Simulation summary

HgSSeZn (P3m1)
functional: optPBE-vdW
volume per atom: 25.5 Å³/atom

CrGaRu₂ (Fm3̄m), in the unit cell of CrMn₂Ga
functional: PET-OMat-S (machine-learned potential)
lowest zone-centre optic mode frequency (negative when imaginary): 232.7 cm⁻¹